Calculated properties

Compound & Space group & Theory & Formation energy [eV/atom] & observed \\
\hline
Ce1 F6 K2 & P-62m, #189 & r²SCAN+rVV10 & -3.69 & - \\
Sc3PdC4 & Immm & r2SCAN & -0.50 & - \\
Be1 P1 & C2/m, #12 & r2SCAN & -0.29 & - \\
H2 Mg1 Rh1 & P4/mmm, #123 & r2SCAN & -0.41 & - \\
Be1 Li1 Pt2 & Fm-3m, #225 & r2SCAN & -0.72 & - \\
As1 Cs1 Mo1 O6 & Fddd, #70 & r2SCAN & -1.89 & - \\
Sn1 Th2 & P6_3/mmc, #194 & r2SCAN & -0.45 & - \\
chalcopyrite AgFeSe2 & I-42d, #122 & r²SCAN+rVV10 & -0.28 & - \\
Ba2 H1 O3 Sc1 & P4/nmm, #129 & r²SCAN+rVV10 & -2.87 & - \\
SnNbSe2 & P63/mmc & r²SCAN+rVV10 & -0.78 & - \\
Li3H2F & Cmcm & r2SCAN & -1.34 & - \\
K1 Na2 Sb4 Zn2 & P4/nmm, #129 & r2SCAN & -0.37 & - \\
Mo1 Ta2 Tc1 & Fm-3m, #225 & PBE & -0.34 & - \\
Al4 Ga1 Li1 Zr2 & P4/mmm, #123 & r2SCAN & -0.48 & - \\
F6 Hg3 Te1 & R-3, #148 & rev-vdW-DF2 & -1.51 & - \\
Ca1 Pd2 Zn3 & P6/mmm, #191 & PBEsol & -0.57 & - \\
As1 Na1 Sn1 & P6_3mc, #186 & r²SCAN+rVV10 & -0.40 & - \\
C1 N4 V5 & P-6m2, #187 & r2SCAN & -1.12 & - \\
As1 Hg1 Pd5 & P4/mmm, #123 & r2SCAN & -0.33 & - \\
Al1 Ga1 Pt1 & P4_2/mmc, #131 & r2SCAN & -0.80 & - \\
Rb2O2H(OH)·H2O & Pm, #6 & r²SCAN+rVV10 & -1.12 & - \\
orthorhombic NaOH & - & r²SCAN+rVV10 & -1.46 & formation enthalpy = -425 kJ/mol (rhombic, 298 K) \\
Br6 Cs2 Mg1 Sr1 & P-3m1, #164 & r²SCAN+rVV10 & -2.06 & - \\
As1 Ca2 Ni1 & Amm2, #38 & r2SCAN & -0.71 & - \\